{"compound": "orthorhombic copper germanium selenide", "space_group": "#44", "system": "(010)-oriented surface, 17.5 Å film", "method": "DFT (r2SCAN)", "E_vac − EF [eV]": 4.82}
{"compound": "Ti₅MoC₆", "space_group": "#12", "system": "(010)-oriented surface, 4.6 Å film", "method": "DFT (r2SCAN)", "E_vac − EF [eV]": 3.89}
{"compound": "In2Ga4Te3S3", "system": "I substituting for Te (next to 3 Ga) in a sheet, 1 in 9", "method": "DFT (r2SCAN)", "remark": "doubtful", "E_vac − EF [eV]": 4.09}
{"compound": "Y₃C", "space_group": "#71", "system": "(010)-oriented surface, 7.4 Å film", "method": "DFT (r2SCAN)", "E_vac − EF [eV]": 2.64}
{"compound": "TaCo4Al3", "space_group": "I4/mmm", "system": "(100) surface, 4.1 Å film", "method": "DFT (r2SCAN)", "E_vac − EF [eV]": 4.75}
{"compound": "ScZr₂Rh₄Zn", "space_group": "#166", "system": "(112̄0)-oriented surface, 11.2 Å film", "method": "hybrid DFT (HSE06)", "E_vac − EF [eV]": 4.16}
{"compound": "MgPt₈", "space_group": "#139", "system": "(110)-oriented surface, 11.7 Å film", "method": "hybrid DFT (HSE06)", "E_vac − EF [eV]": 5.55}
{"compound": "Mg₅Hf₃", "space_group": "#123", "system": "(110)-oriented surface, 4.4 Å film", "method": "hybrid DFT (HSE06)", "E_vac − EF [eV]": 3.45}
{"compound": "TiW₃", "space_group": "#225", "system": "(110)-oriented surface, 8.9 Å film", "method": "mBEEF", "E_vac − EF [eV]": 4.77}
{"compound": "IrBi₂", "space_group": "#12", "system": "(110)-oriented surface, 7.8 Å film", "method": "DFT-PBEsol", "E_vac − EF [eV]": 4.41}
{"compound": "In₂GaTe₂Se", "space_group": "#107", "system": "(100)-oriented surface, 8.4 Å film", "method": "DFT-PBEsol", "E_vac − EF [eV]": 4.54}
{"compound": "AuCu", "space_group": "Pm-3m", "system": "(110) surface, 10.8 Å film", "method": "r²SCAN+SOC", "E_vac − EF [eV]": 4.93}
{"compound": "PtNi2Cu3", "space_group": "P3m1", "system": "(11-20) surface, 6.5 Å film", "method": "hybrid DFT (HSE06)", "remark": "doubtful", "E_vac − EF [eV]": 4.49}
{"compound": "Pd2AuZn", "system": "(110) film, about 9 Å thick, with Mg for the outermost Au", "method": "DFT (r2SCAN)", "remark": "doubtful", "E_vac − EF [eV]": 4.18}
{"compound": "Ir₃Ga₂Al", "space_group": "#123", "system": "(101)-oriented surface, 8.6 Å film", "method": "DFT-PBEsol", "E_vac − EF [eV]": 4.38}
{"compound": "CaBSi", "space_group": "#187", "system": "(112̄0)-oriented surface, 8.8 Å film", "method": "r²SCAN+rVV10", "remark": "doubtful", "E_vac − EF [eV]": 3.47}